Simulation summary

## reaction Mo((CH3)3CNH)(NH2)* + H* → Mo(NH2)* + (CH3)3CNH2* on Mo/N-terminated β-Mo2N(001)
r2SCAN+rVV10//rev-vdW-DF2 results
remark: this method puts whole depositions too far uphill; the program warned about an electronic state
reaction energy E_rxn, non-interacting separate adsorbates: 1.07 eV

## Mo(110) (clean surface), reaction CF3C2H4SH → C3H4F3S* + H* (by C-H scission), 1.12 nm² surface unit cell
rev-vdW-DF2//r2SCAN+rVV10 results
remark: not checked against measurements
ΔE, separated reactants → adsorbed products, annealed surface: -2.03 eV

## reaction Rh(MeCp)(chd)* → Rh(chd)* + (MeCp)* on Rh(211), chd: 1,3-cyclohexadiene
optB88-vdW//rev-vdW-DF2 results
remark: this method puts whole depositions too far uphill
reaction energy E_rxn, non-interacting separate adsorbates: -2.04 eV

## the reaction CHCHC(CHC)CHCH* → CHCHC(CHC)CHC* + H* on Ni(111)
r2SCAN+rVV10//rev-vdW-DF2 results
remark: not checked against measurements
reaction energy E_rxn, non-interacting separate adsorbates: 0.05 eV

## BH2(a) → BH(a) + H(a) on the Ir(211) facet
RPBE//rev-vdW-DF2 results
remark: not checked against measurements
reaction energy E_rxn, non-interacting separate adsorbates: -0.82 eV

## decomposition of chemisorbed or physisorbed SiCl3I to surface-bound SiCl3 and I on Ni/Si-terminated NiSi(111)
rev-vdW-DF2 results
remark: not checked against measurements
reaction energy E_rxn, non-interacting separate adsorbates: -1.64 eV

## Si3H8(ads) → SiH3SiH2SiH2(ads) + H(ads) on tetragonal MoSi2(112) (Si termination, Si precoverage 16.9 nm⁻²), 1.24 nm² surface supercell
optB88-vdW//rev-vdW-DF2 results
remark: not checked against measurements; the surface itself rearranges; the layer rearranges into a lower form than its reference; the layer has a lower arrangement that the search missed
reaction energy E_rxn, non-interacting separate adsorbates: -1.28 eV

## amorphous SiO2 with 4.1 OH per nm², reaction [C4H12NSi]* + Ru(dmbd)(CO)3 → [C4H12NSi]Ru(dmbd)(CO)2* + CO (Ru(dmbd)(CO)3 = tricarbonyl(2,3-dimethylbutadiene)ruthenium) at a full inhibitor layer of bis(dimethylamino)dimethylsilane (bound by SiMe2(NMe2)2 + H* → SiC4H12N* + C2H7N; 2.1 per nm²), 1.45 nm² cell
rev-vdW-DF2//r2SCAN+rVV10 results
remark: not checked against measurements; one patch of a glass that a learned potential made; the slab has a lower form
reaction energy from the separated reactants to the adsorbed products: 0.58 eV
ΔE_rxn (separated reactants → separated products): 0.74 eV

## CH2C(O)CHCC(C)CC(a) → CHC(O)CHCC(C)CC(a) + H(a) on the Ru(10-11) facet
RPBE//rev-vdW-DF2 results
remark: not checked against measurements
reaction energy E_rxn, non-interacting separate adsorbates: -0.04 eV

## CH3N(C)CH3(a) → CH3N(C)CH2(a) + H(a) on the W(110) facet
r2SCAN+rVV10//rev-vdW-DF2 results
remark: not checked against measurements
reaction energy E_rxn, non-interacting separate adsorbates: -0.45 eV

## decomposition of chemisorbed or physisorbed HCN to surface-bound CN and H on Al/Ir-terminated IrAl(110)
optB88-vdW//rev-vdW-DF2 results
remark: not checked against measurements
reaction energy E_rxn, non-interacting separate adsorbates: -0.52 eV

## the reaction Al(CH3CH(CH3)O)(CH3)* → Al(CH3CH(CH3)O)* + CH3* on Al-terminated Al3Ti(110)
r2SCAN+rVV10//rev-vdW-DF2 results
remark: this method puts whole depositions too far uphill
reaction energy E_rxn, non-interacting separate adsorbates: 1.10 eV

## dissociation of adsorbed MoOBr into MoBr* and O* on Si-terminated Mo3Si(110)
rev-vdW-DF2 results
remark: this method puts whole depositions too far uphill
reaction energy E_rxn, non-interacting separate adsorbates: 0.31 eV

## Ni(CO)3* → Ni(CO)2* + CO* on Al/Ni-terminated NiAl(110)
rev-vdW-DF2 results
remark: this method puts whole depositions too far uphill
reaction energy E_rxn, non-interacting separate adsorbates: -0.02 eV

## the reaction cyclo[CH(SiI3)CHCHCHCH]* → (Cp)* + SiI3* on Si-terminated NbSi2(10-12)
rev-vdW-DF2 results
remark: not checked against measurements
reaction energy E_rxn, non-interacting separate adsorbates: -0.72 eV

## Si44N62H26 supercell representing amorphous SiN:H with 20 at% H, reaction Si-H + H2O → Si-OH + H2 of one molecule with one Si-H bond, one typical 1.47 Å Si–H bond, bonded neighbours: 1 H and 3 N for the target Si, 1 Si for the outgoing H
rev-vdW-DF2 on r2SCAN+rVV10 geometries results
remark: the same calculation in r2SCAN+rVV10 missed its lab check on reaction energies; the glass is a bond-switching model
ΔE_rxn (vs. free molecule + empty glass, by-product removed to the gas phase, negative = favourable): -1.02 eV

## decomposition of chemisorbed or physisorbed AlCl2F to surface-bound AlCl2 and F on Al/Co-terminated CoAl(110)
r2SCAN+rVV10//rev-vdW-DF2 results
remark: this method puts whole depositions too far uphill; the slab's lower magnetic state isn't used
reaction energy E_rxn, non-interacting separate adsorbates: 0.52 eV

## Si(111), with one Br on each top Si atom, etch step (*Si)2SiBr2 → the surface without it + SiBr2(g) (SiBr2 leaving; once the site has reacted with 1 HBr), 1.15 nm² cell
r2SCAN+rVV10 results
remark: this method missed its lab check on desorption; includes the strain of a crowded layer; other bonds change too
ΔE_rxn (to separated products): 0.84 eV
energy to desorb the gaseous product: 0.47 eV

## the reaction CH2NH2* → CHNH2* + H* on Ni-terminated δ-Ni2Si(100) (axes b < a < c)
rev-vdW-DF2 results
remark: not checked against measurements
reaction energy E_rxn, non-interacting separate adsorbates: 0.36 eV

## bare (0001) surface of α-Al2O3, etch step (*Cl)2(*O)3AlCl → the surface without it + AlCl3(g) (AlCl3 leaving; once the site has reacted with 3 HCl), surface unit cell of 1.37 nm²
rev-vdW-DF2//r2SCAN+rVV10 results
remark: not checked against measurements
ΔE_rxn (to separated products): 5.50 eV

## pristine (100) surface of TiN, reaction EtSH → SEt* + H* (by S-H scission, with the H going to the surface's N; EtSH = ethanethiol), 1.16 nm² surface unit cell
optB88-vdW//r2SCAN+rVV10 results
remark: not checked against measurements
reaction energy from the separated reactants to the adsorbed products: -0.78 eV

## non-crystalline Si3N4 with 4.3 surface NH2 and 4.3 surface NH per square nanometer, reaction N-H* + SiH3Cl → N-SiH3* + HCl, 1.16 nm² surface unit cell
ωB97M-V//r2SCAN+rVV10 results
remark: not checked against measurements; its edge-sharing tetrahedra may be unusually reactive; one patch of a glass that a learned potential made; the adsorbed by-product has given its proton to another atom; the slab has a lower form
reaction energy from the separated reactants to the adsorbed products: -0.82 eV
ΔE_des (gaseous product): 0.95 eV

## otherwise H-terminated Ge(001)-2×1 with −1.5% in-plane strain, reaction Cl* + H* → HCl(g) (recombinative desorption; both atoms leave one Ge atom) with both atoms from the first of two neighbouring top atoms that aren't dimerised (GeH-Cl and GeH-H), surface cell area 2.48 nm²
rev-vdW-DF2//r2SCAN+rVV10 results
remark: not checked against measurements
reaction energy with products at infinite separation: 1.15 eV
reaction energy with products still adsorbed: 0.97 eV
desorption energy of the volatile product: 0.18 eV

## reaction between adsorbed Si3H8 and one chlorine adatom giving surface-bound SiH3SiH2SiH2 and HCl on the Si-terminated (011) face of MnP-structured RhSi (axes chosen so that b < a < c)
optB88-vdW//rev-vdW-DF2 results
remark: not checked against measurements
reaction energy E_rxn, non-interacting separate adsorbates: 0.21 eV

## amorphous Si2N2O with 1.7 NH2, 3.4 OH and 3.4 NH per nm², reaction NH2* + aniline → NHPh* + NH3, 1.18 nm² cell
optB88-vdW//r2SCAN+rVV10 results
remark: not checked against measurements; its edge-sharing tetrahedra may be unusually reactive; one patch of a glass that a learned potential made; the slab has a lower form
reaction energy from the separated reactants to the adsorbed products: -0.72 eV
ΔE_rxn (separated reactants → separated products): -0.29 eV
ΔE_des (gaseous product): 0.43 eV

## elementary step *CH2N → *CH2 + *N on the Si/Ti-terminated (131) facet of TiSi2 (C54 structure, a < b < c)
optB88-vdW//rev-vdW-DF2 results
remark: not checked against measurements
reaction energy E_rxn, non-interacting separate adsorbates: -0.58 eV

## AlN(0001), with three F for every four top Al atoms, etch step *AlF2 + HCl(g) → *AlF2-Cl + H (on 1 N) (HCl splitting its H-Cl bond), surface unit cell of 1.00 nm²
ωB97M-V//r2SCAN+rVV10 results
remark: not checked against measurements; other bonds change too; the polar slab has an unscreened field; the product isn't quite the equation's
ΔE_rxn (separated reactants → product): -0.69 eV

## OH-terminated amorphous HfO2 (6.7 OH nm⁻²), reaction O-H* + HfCp2Me2 → O-Hf(C5H5)2Me* + CH4 (HfCp2Me2 = bis(cyclopentadienyl)dimethylhafnium) at a full inhibitor layer of acetylacetone (enol) (bound by Hacac + OH* → C5H7O2* + H2O; 3.3 per nm²), 1.19 nm² surface unit cell
HSE06-D3(BJ)//r2SCAN+rVV10 results
remark: not checked against measurements; a spectator ligand has slipped on or left its metal; a surface atom is drawn up, over an unknown barrier; one patch of a glass that a learned potential made
reaction energy from the separated reactants to the adsorbed products: 0.16 eV

## AlHF* ⟶ AlF* + H* at the Al-terminated (110) facet of γ-phase TiAl
optB88-vdW//rev-vdW-DF2 results
remark: this method puts whole depositions too far uphill
reaction energy E_rxn, non-interacting separate adsorbates: -0.33 eV

## elementary step TaF2(ads) + H(ads) → TaF(ads) + HF(ads) on the Al-terminated (110) surface of Al3Ta
r2SCAN+rVV10//rev-vdW-DF2 results
remark: this method puts whole depositions too far uphill
reaction energy E_rxn, non-interacting separate adsorbates: 1.63 eV

## dissociation of adsorbed CH2CHNH2 into CHCHNH2* and H* on Si-terminated NiSi2(111)
rev-vdW-DF2 results
remark: not checked against measurements
reaction energy E_rxn, non-interacting separate adsorbates: 0.12 eV

## Cl-covered Si(001)-2×1, strained by −3.0% in its plane, reaction C (second layer) + Si (top layer) → C (top layer) + Si (second layer) (direct exchange between the top two layers; the two bonded atoms swap places directly, with no adatom or vacancy to help), 2.22 nm² cell
HSE06-D3(BJ)//r2SCAN+rVV10 results
remark: not checked against measurements
reaction energy (ΔE_rxn): 1.49 eV